First-principles data

| Crystal | Space group | Method | Lattice constant a [Å] | Lattice constant b [Å] | Lattice constant c [Å] |
|---|---|---|---|---|---|
| Rb3PdFeO4 | Cmcm | PBE+U | 6.503 | 9.963 | 11.33 |